gas-phase reaction [BeI2]2 → 2 BeI2 by ωB97M-V//PBE0-D3(BJ) (remark: not checked against measurements) → dissociation enthalpy ΔH at 298 K 91.9 kJ mol⁻¹, Gibbs energy change on reaction at 298 K and 1 bar 48 kJ mol⁻¹, Gibbs energy change on reaction at 500 K and 1 bar 14 kJ mol⁻¹, Gibbs energy change on reaction at 700 K and 1 bar -19 kJ mol⁻¹
GaAs (F-43m), in uniaxial strain normal to (110), lateral lattice held by r2SCAN → elastic strain energy per atom under a tensile strain of 18% 225.6 meV/atom, elastic strain energy per atom under a tensile strain of 21% 287.0 meV/atom, elastic strain energy per atom under a tensile strain of 24% 349.8 meV/atom, elastic strain energy per atom under a tensile strain of 27% 413.1 meV/atom, elastic strain energy per atom under a tensile strain of 30% 475.2 meV/atom
gaseous AsF2Cl, name: chlorodifluoroarsine by ωB97X-D3(BJ) → harmonic vibrational wavenumber (mode 1 of 6, in increasing order) 204 1/cm, harmonic vibrational wavenumber (mode 2 of 6, in increasing order) 238 1/cm, harmonic vibrational wavenumber (mode 3 of 6, in increasing order) 301 1/cm, harmonic vibrational wavenumber (mode 4 of 6, in increasing order) 438 1/cm, harmonic vibrational wavenumber (mode 5 of 6, in increasing order) 699 1/cm, harmonic vibrational wavenumber (mode 6 of 6, in increasing order) 726 1/cm
β-Ga₂O₃ (C2/m) with substitutional Mo_Ga at a concentration of 1.6×10²¹ cm⁻³ (4.17% of Ga sites), ordered array of neutral impurities, 6 nearest-neighbor O, pure host's r2SCAN lattice, spin-orbit coupling neglected by HSE06 on r2SCAN geometries (remark: not checked against measurements) → theoretical mean energy of the lowest majority-spin Mo d level in the gap (above the valence band edge) 2.36 eV, theoretical bottom of the lowest majority-spin Mo d level in the gap (above the valence band edge) 2.33 eV, theoretical top of the lowest majority-spin Mo d level in the gap (above the valence band edge) 2.39 eV, filling of the lowest majority-spin Mo d level in the gap 100 %, share on Mo of the lowest majority-spin Mo d level in the gap 81 %
RuAl (#221), shear plane (112), shear direction [1̄1̄1], remaining stresses zero by r2SCAN → bond length d of the most stretched Ru–Ru pair at a shear strain of 0% 2.981 Å, bond length d of the most stretched Ru–Ru pair at a shear strain of 1.4% 3.003 Å, bond length d of the most stretched Ru–Ru pair at a shear strain of 3.5% 3.038 Å, bond length d of the most stretched Ru–Ru pair at a shear strain of 7% 3.098 Å, bond length d of the most stretched Ru–Ru pair at a shear strain of 10.5% 3.160 Å, bond length d of the most stretched Ru–Ru pair at a shear strain of 14% 3.224 Å
MoO(NH)* on the Mo/N-terminated β-Mo₂N(001) surface by optB88-vdW//rev-vdW-DF2 (remark: the same calculation in rev-vdW-DF2 missed its lab check) → ΔEf [Mo(s), NH₃(g), H₂O(g), H₂(g) reference] -1.60 eV
Ta_4/Si(100)-p(2×2), clean, asymmetric dimers, lowest-energy isomer identified, without surface reaction by r2SCAN+rVV10 (remark: this method missed its lab check; an atom lies within the surface; the flat form isn't level) → E/atom above the bulk metal 1.02 eV, Eb = (E_slab + n E_atom − E_cluster/slab)/n 7.28 eV
intermediate of the gas-phase addition Ta((CH3)3CN)(N(CH3)2)3 + BH3 → TaH(BH2NC(CH3)3)(N(CH3)2)3, 2S+1 = 1, both reactant-side and product-side bonds present by ωB97M-V//ωB97X-D3(BJ) (remark: not checked against measurements) → enthalpy change from the free reactants at 298 K -171.5 kJ mol⁻¹
AlH(CH₃)₂I(a) → Al(CH₃)₂I(a) + H(a) on the Al-terminated (110) face of Al₃Ta by harmonic transition-state theory on r2SCAN+rVV10//rev-vdW-DF2 (remark: the same calculation in rev-vdW-DF2 missed its lab check on barriers; the saddle is mainly another motion than the bond's breaking) → log₁₀ of the forward rate constant kf (s⁻¹) at 200 °C 6.8, log₁₀ of the forward rate constant kf (s⁻¹) at 300 °C 7.5, log₁₀ of the forward rate constant kf (s⁻¹) at 400 °C 8.0, common logarithm of the rate constant of the back reaction in s⁻¹ per site, at 300 °C and unit coverages 7.1
BaSn (#63), r2SCAN-relaxed structure, c < a < b by r2SCAN with spin–orbit coupling + Boltzmann transport with a constant mean free path (remark: the same calculation in r2SCAN missed its lab check; the mean Hall coefficient's sign depends on the scattering that is assumed; so anisotropic that a polycrystal's value can lie far from the mean) → normal Hall coefficient at 295 K (low field along a, negative for n-type conduction) -53.0 ×10⁻¹⁰ m³/C, ordinary RH (B ∥ b, B → 0, 295 K) 35.9 ×10⁻¹⁰ m³/C, ordinary Hall coefficient R0 in the low-field limit (T = 295 K, H ∥ c, negative for electrons) -48.8 ×10⁻¹⁰ m³/C, low-field ordinary Hall constant at 295 K, averaged over field directions (positive if hole-like) -22.0 ×10⁻¹⁰ m³/C
interstitial H atom in the vicinity of the a-HfO₂/a-InGa₃Zn₂O₈ interface, amorphous InGa₃Zn₂O₈ layer, 1.2 Å away from interface 2, bonded to 1 oxygen when the charge is +1 and to 2 zinc when it is -1 by HISS (remark: one site in one model; shallow levels aren't counted) → stable charge q between the valence and conduction band edges of a-InGa₃Zn₂O₈ 1 e
silanol-terminated SiO₂(101) in the α-cristobalite structure, αOH = 4.9 OH/nm² (single silanols only), reaction O-TaCl4* + GeH4 → O-TaHCl3* + GeH3Cl (ligand swap with a co-reactant; following O-H* + TaCl5 → O-TaCl4* + HCl; the grafted Ta is bonded to one O and one OH of the surface), 1.63 nm² surface cell by transition-state theory on HSE06-D3(BJ)//r2SCAN+rVV10 (remark: not checked against measurements; the products lie above the transition state) → log₁₀ of the first-order rate constant for reaction from the adsorbed state, in s⁻¹, at 300 °C 2.8, log₁₀ of the first-order rate constant for reaction from the adsorbed state, in s⁻¹, at 400 °C 4.1
amorphous indium gallium zinc oxide with an atomic ratio of In:Ga:Zn = 5:1:6, O atom (bonded to 2 In and 1 Zn; to 2 In and 2 Zn without the defect; 2.74 Å from the defect) at an O vacancy (charge +2; the missing O was bonded to 2 In and 1 Zn; nearest metals Zn at 2.1 Å, In at 2.4 Å, In at 2.4 Å, Zn at 3.0 Å and In at 3.3 Å) by HSE06 on r2SCAN geometries (remark: such values missed their lab check; a learned potential made the glass; includes a lasting rearrangement of the glass) → oxygen-17 quadrupolar coupling C_Q 5.01 MHz
the gas-phase reaction WF6 + Si(OH)(OSiH3)3 → W(OSi(OSiH3)3)F5 + HF, second reactant: a molecular model of a lone silanol; surface modeled: silica by PBE0-D3(BJ)//ωB97X-D3(BJ) (remark: not checked against measurements) → enthalpy barrier at 298 K with respect to the free reactants on the singlet potential energy surface 49.8 kJ mol⁻¹
the reaction Mo((CH3)3CN)* + O* → Mo(CH3C(CH2)(CH3)N)* + OH* on Mo(321) by harmonic transition-state theory on rev-vdW-DF2 (remark: this method missed its lab check on barriers) → common logarithm of the rate constant of the forward reaction in s⁻¹ per site, at 200 °C and unit coverages -4.1, common logarithm of the rate constant of the forward reaction in s⁻¹ per site, at 300 °C and unit coverages -1.3, common logarithm of the rate constant of the forward reaction in s⁻¹ per site, at 400 °C and unit coverages 0.7, common logarithm of the rate constant of the back reaction in s⁻¹ per site, at 300 °C and unit coverages 1.5
β-Si₃N₄ (#176), rhodium in an interstitial position (Rhᵢ), μ_tot(q = -1) = 0 μB, μ_tot(q = -2) = 1 μB by r2SCAN (remark: one charge is never the lowest (negative U); from an extrapolated curve; such barriers missed their lab check, and real ones can be far lower) → Marcus activation energy for electron capture by the defect in charge state -1 0.13 eV